cleavage of iodine from surface-bound CoI2, with CoI and I both staying adsorbed, on CoSi2(111) terminated by silicon by harmonic transition-state theory on optB88-vdW//rev-vdW-DF2 (remark: the same calculation in rev-vdW-DF2 missed its lab check on barriers) → log10 of the forward rate constant in s⁻¹ (200 °C) 9.0, log10 of the forward rate constant in s⁻¹ (300 °C) 9.6, log10 of the forward rate constant in s⁻¹ (400 °C) 10.0, log10 of the backward rate constant in s⁻¹ (300 °C, per site at unit coverages) 9.0
CoCp(CO)2 adsorbed on fluorinated wurtzite ZnO(10-10), with 11.9 F per nm², coverage 0.75 per nm², intact by r2SCAN+rVV10 (remark: the surface is metastable, as it has a lower form; a bond of the surface opens) → shortest bond from adsorbate Co to surface Zn 2.43 Å, largest change in Co-C bond length on adsorption -0.031 Å, largest change in C-C bond length on adsorption 0.024 Å
gallium-doped wurtzite Al0.67Sc0.33N (8.33% of cation sites), (0001) film at +2% biaxial strain, one quasi-random Al28Sc16Ga4N48 cell by r2SCAN+rVV10 → effective coordination number of N 3.8, mean bond length of N 1.966 Å
reaction TaF5(g) + SiH3N(CH3)2(g) → Ta(N(CH3)2)F4(g) + SiH3F(g) (ligand exchange) by ωB97M-V//ωB97X-D3(BJ) → Eckart tunneling factor at the highest transition state (100 °C) 1, Eckart tunneling factor at the highest transition state (200 °C) 1, Eckart tunneling factor at the highest transition state (300 °C) 1, Eckart tunneling factor at the highest transition state (400 °C) 1
theta-CuAl2 in No. 140, (101) top surface, current along [11-1], single crystal with fully diffuse surfaces by r2SCAN + a Boltzmann size-effect model (remark: not checked against measurements; its bulk resistivity comes from a calculation that missed its lab check) → thin-film resistivity at 295 K (5 nm thick) 12.0 μΩ cm, thin-film resistivity at 295 K (10 nm thick) 8.86 μΩ cm, thin-film resistivity at 295 K (20 nm thick) 7.16 μΩ cm
V_O–N complex near the a-SiO2/a-InGaZnO4 interface, 0.7 Å into the amorphous InGaZnO4 from interface 2 by HSE (remark: one site in one model; a lower structure may be missing; includes a wider rearrangement of the stack; its depth differs with its charge; not checked against measurements) → binding energy (positive if bound) relative to a free N atom (Fermi level at the VBM of amorphous InGaZnO4) 2.38 eV
4H-SiC, phosphorus atom occupying a carbon lattice site (P_C), 4H polytype, quasi-cubic (k) C site, charge +1, no free-carrier scattering, 1e20 defects/cm³ by HSE06 (partly with r2SCAN force constants) + T-matrix and Boltzmann transport (remark: the same calculation in r2SCAN missed its lab check on dopants that give free carriers) → mean phonon-defect scattering rate from the mass change alone (2 THz) 0.034 ns⁻¹, mean phonon-defect scattering rate from the mass change alone (3 THz) 0.18 ns⁻¹, mean phonon-defect scattering rate from the mass change alone (4 THz) 0.65 ns⁻¹, mean phonon-defect scattering rate from the mass change alone (6 THz) 5.1 ns⁻¹, mean phonon-defect scattering rate from the mass change alone (8 THz) 26 ns⁻¹, mean phonon-defect scattering rate from the mass change alone (12 THz) 17 ns⁻¹
perovskite-type SrTiO3 in which hafnium replaces 1 of the titanium atoms in 4 formula units, (001) film at +1% biaxial strain, space group P1, pseudocubic axes a ≤ b by r2SCAN+rVV10 (remark: this method missed its lab check; for one orientation of the dopants; the cell is polar, so this may be a frozen ferroelectric's response; r2SCAN+rVV10 missed a lab check of how strain shifts anatase's soft mode; omits the quantum motion that keeps real SrTiO3 non-polar) → soft-mode frequency along a 159 cm-1, soft-mode frequency along b 39 cm-1, soft-mode frequency along c 202 cm-1, soft-mode share of the ionic permittivity along a 0.16, soft-mode share of the ionic permittivity along b 0.16, soft-mode share of the ionic permittivity along c 0.33
an adlayer of Cp on N-terminated ε-TaN(10-11), 1.12 nm² cell by rev-vdW-DF2 (remark: not checked against measurements; a forced packing, past saturation) → mean formation energy per adsorbate (4.5 per nm², against CH4(g) and H2(g)) 5.07 eV
amorphous SiO2 with 4.1 OH per nm², reaction O-H* + Mo(cht)(CO)3 → O-Mo(CO)3(cht·H)* (Mo(cht)(CO)3 = tricarbonyl(cycloheptatriene)molybdenum) at a full inhibitor layer of bis(dimethylamino)dimethylsilane (bound by SiMe2(NMe2)2 + H* → SiC4H12N* + C2H7N; 2.1 per nm²), 1.45 nm² cell by r2SCAN+rVV10 (remark: not checked against measurements; one patch of a glass that a learned potential made; the slab has a lower form) → transition-state energy (relative to the separated reactants) 0.87 eV, activation barrier (from the adsorbed state) 1.71 eV, shift of the transition-state energy by the inhibitor (inhibited less uninhibited surface, each at its best site) 0.82 eV, reaction energy (from the separated reactants to the adsorbed products) 0.23 eV
InGaZnO4 in the amorphous phase, O atom (bonded to 1 Ga and 2 Zn; 3.12 Å from the defect) at an O vacancy (charge 0; the missing O was bonded to 1 Ga and 2 Zn; nearest metals Zn at 1.6 Å, Ga at 1.7 Å, Zn at 1.8 Å, Zn at 2.7 Å and Zn at 3.3 Å) by r²SCAN (remark: such values missed their lab check; a learned potential made the glass) → quadrupole coupling C_Q of ¹⁷O 4.68 MHz, field-gradient asymmetry η 0.54
amorphous In-Ga-Zn oxide (In:Ga:Zn = 10:1:1), In atom (bonded to 5 O; 2.79 Å from the defect) at an O vacancy holding one H (charge -1; as H on metal; the missing O was bonded to 3 In; nearest metals Ga at 1.6 Å, In at 2.1 Å, In at 2.1 Å, In at 2.2 Å and In at 3.9 Å) by HSE06 on r2SCAN geometries (remark: such values missed their lab check, which had only other elements; a learned potential made the glass; it may ionize in a larger cell; metals trap two of the electrons, and in HSE06 such forms are almost never as stable as charge +1) → quadrupole coupling C_Q of ¹¹⁵In -186 MHz
the first transition state in the aqueous cleavage of the Si-Si bond of Si(SiH3)2(OH)-SiH3 (a cluster model of silicon) by F⁻, 2 further explicit waters, etchant at 1 mol/L, associative path; at this point: Si-F forms by B3LYP-D4/C-PCM → Si-Si distance (bond to the leaving group) 2.351 Å, magnitude of the imaginary frequency 107 cm-1, Si-F distance (forming bond) 2.153 Å, angle between the forming bond and the bond to the leaving group 80 degrees
MoP in P-6m2, Al migration by the vacancy mechanism, on Mo's site, paired with a vacancy of Mo by RPBE on r2SCAN geometries (remark: the same calculation in r2SCAN missed its lab check; a structure wasn't relaxed in its final electronic state; a saddle isn't fully relaxed) → activation energy of diffusion at a fixed vacancy concentration 3.48 eV
gas-phase ion-pair formation e⁻ + Mg(vinyl)2 → Mg(vinyl)⁺ + C2H3⁻ + e⁻ by r2SCAN-D4//ωB97X-D3(BJ) (remark: not checked against measurements) → thermochemical threshold energy at 0 K 9.10 eV
surface reaction AlH2F_ads → AlHF_ads + H_ads on single-crystal W(110) by rev-vdW-DF2 (remark: this method missed its lab check; no saddle, as the path falls straight to the products) → energy of the proposed path's top above the adsorbed reactant 0.00 eV, energy of the proposed path's top relative to the gas-phase reactant -3.29 eV
adsorbed BF3 on hydroxylated bixbyite-type Y2O3(111), 3.1 bridging OH/nm², coverage 0.52 per nm², intact by rev-vdW-DF2//r2SCAN+rVV10 (remark: not checked against measurements) → adsorption energy (negative if bound) -2.74 eV
bare β-phase Ga2O3 (010) surface, reaction Hf(NMe2)4 → Hf(NMe2)3* + NMe2* (dissociative adsorption), 1.37 nm² cell by RPBE//r2SCAN+rVV10 (remark: not checked against measurements) → adsorption energy before reaction (negative if bound) -1.26 eV, reaction energy (from the separated reactants to the product) -3.04 eV, reaction energy (from the separated reactants to the product, at the best site found) -3.17 eV
Cu2O(100) with 5.6 bridging OH per nm² (a model of copper's native oxide), reaction O-H* + RuO4 → O* and (RuO4·H)*, 1.43 nm² cell by optB88-vdW//r2SCAN+rVV10 (remark: r2SCAN+rVV10 missed its lab check on barriers; an electron probably moves on adsorption; its electronic state is in doubt) → activation barrier (from the adsorbed state) 0.64 eV
Sn substituting for Al at the Σ5 (310)[001] symmetric tilt grain boundary in CsCl-type NiAl, 1.29 solute atoms per nm² by r²SCAN → shortest Sn-Ni distance 2.65 Å, shortest Sn-Al distance 2.92 Å, expansion normal to the boundary, relative to the clean one 0.05 Å
gas-phase dissociation WOCl4(PMe3)⁻ → WCl4(PMe3)⁻ + O by ωB97M-V//ωB97X-D3(BJ) (remark: not checked against measurements) → dissociation energy at 0 K 6.55 eV
bimolecular oxidative-addition reaction between CoCl2(g) and HCl(g) producing CoHCl3(g) by transition-state theory with Eckart tunneling on ωB97M-V//ωB97X-D3(BJ) (remark: this method missed its lab check on rates; in ωB97M-V at 300 °C it's limited by the product's own Gibbs energy, so only an upper bound; spin-contaminated; a species has a lower, rearranged form; needs a change of spin, so may be far slower; may be far slower at low pressure; a path in another spin may be far faster) → log10 of the reaction probability per collision (100 °C, doublet path, high-pressure limit) -36.1, log10 of the reaction probability per collision (200 °C, doublet path, high-pressure limit) -29.1, log10 of the reaction probability per collision (300 °C, doublet path, high-pressure limit) -24.4, log10 of the reaction probability per collision (400 °C, doublet path, high-pressure limit) -21.2
NHNH(a) → 2 NH(a) over Mo(321) by harmonic transition-state theory on optB88-vdW//rev-vdW-DF2 (remark: the same calculation in rev-vdW-DF2 missed its lab check on barriers) → log10 of the forward rate constant in s⁻¹ (200 °C) 12.0, log10 of the forward rate constant in s⁻¹ (300 °C) 12.2, log10 of the forward rate constant in s⁻¹ (400 °C) 12.4, log10 of the backward rate constant in s⁻¹ (300 °C, per site at unit coverages) -9.4, log10 of the reaction probability per collision from the gas (300 °C) 0.0
amorphous Si36N22C28H54 (SiCN:H, [H] = 39 at.%), reaction Si-N + H2O → Si-OH + H-N of one molecule with one Si-N bond, at one 1.72 Å bond picked as typical, with the attacked Si bonded to 4 N, and the leaving N to 3 Si at angles of 120° and 127° to the bond by rev-vdW-DF2 on r2SCAN+rVV10 geometries (remark: barely checked against measurements; the glass is a bond-switching model; other bonds change too; probably about 0.2 eV too low, to judge by coupled cluster on molecules; the attacked bond doesn't fully break) → transition-state energy (relative to the free gas and the empty glass) 1.46 eV, activation barrier (from the molecule's lowest state beside the bond) 1.79 eV
TiN(100), bare before modification, with each of 2.8 N per nm² replaced by 2 O, removal of one surface atom as TiO2(g), 0.71 nm² cell by r2SCAN+rVV10 (remark: not checked against measurements; a rebuilt layer, which a real surface needn't reach; an upper bound) → removal energy (at the easiest site found, with any ligands taken from the surface) 6.24 eV
diamond-cubic Ge in No. 227, substitutional zinc atom (Zn_Ge), charge -2, no free-carrier scattering, 1e20 defects/cm³ by r2SCAN + T-matrix and Boltzmann transport (remark: this method missed its lab check on dopants that give free carriers) → lattice thermal conductivity at 300 K (with only the defect's mass change) 60.2 W/(m K), lattice thermal conductivity at 300 K (with only the defect's force-constant change) 45.9 W/(m K)
Ru(C2H5)Cp(CO)2 adsorbed on Ru(10-11) by r2SCAN+rVV10//rev-vdW-DF2 (remark: the same calculation in rev-vdW-DF2 missed its lab check on binding energies; some starts fell apart, so it may be short-lived) → harmonic free energy of adsorption at 10 Pa (200 °C) -2.39 eV, harmonic free energy of adsorption at 10 Pa (300 °C) -2.07 eV, harmonic free energy of adsorption at 10 Pa (400 °C) -1.74 eV
adsorbed SiCl4 on the silicon-terminated (210) surface of HfSi (indexed with b < c < a) by rev-vdW-DF2 (remark: this method missed its lab check) → adsorption energy (negative if bound) -0.64 eV, formation energy (against HCl(g), SiH4(g) and H2(g)) -3.80 eV
amorphous Si46N32C26H28 (SiCN:H, [H] = 21 at.%), reaction Si-N + HF → Si-F + H-N of one molecule with one Si-N bond, at one 1.81 Å bond picked for a low transition state, with the attacked Si bonded to 2 N and 2 C, and the leaving N to 3 Si at angles of 95° and 130° to the bond by rev-vdW-DF2 on r2SCAN+rVV10 geometries (remark: barely checked against measurements; the glass is a bond-switching model; this glass's gap and easiest reactions may be those of defects; probably about 0.2 eV too low, to judge by coupled cluster on molecules; the highest of 2 saddles) → transition-state energy (relative to the free gas and the empty glass) -0.09 eV, activation barrier (from the molecule's lowest state beside the bond) 0.13 eV
amorphous Si3N4 with 4.3 NH2 and 4.3 NH per nm², F atom (bonded to Si of the surface; the higher in binding energy of 2 such) of reacted F2 (split into 2 × F (on Si)), coverage 0.86 per nm² by r2SCAN+rVV10 (remark: one small patch, and a learned potential made the glass; the surface is metastable, as it has a lower form; other products may be lower) → bond length F-Si (to the surface) 1.61 Å, height above the adsorbate-free surface's top heavy atom -0.3 Å
gas-phase reaction GaMe2(NEt2) → GaMe(NEt2) + Me by a collision-limit estimate on CCSD(T)//PBE0-D3(BJ) (remark: not checked against measurements) → log10 of an upper bound on the high-pressure rate constant in s⁻¹ (200 °C) -17.3, log10 of an upper bound on the high-pressure rate constant in s⁻¹ (300 °C) -11.0, log10 of an upper bound on the high-pressure rate constant in s⁻¹ (400 °C) -6.6
oxygen interstitial defect in a-In-Zn-O, In/Zn = 2/1, at a site where it rests at charge 0 as a peroxide ion, with O bonded to In at 2.17 Å, In at 2.18 Å, and O bonded to In at 2.14 Å, In at 2.26 Å, Fermi level at the conduction band minimum, against ½O2 by HISS (remark: a learned potential made the glass; not checked against measurements, and a related check on crystals missed; one site in one model) → formation energy (charge 0) 0.57 eV, formation energy (charge -2) -1.54 eV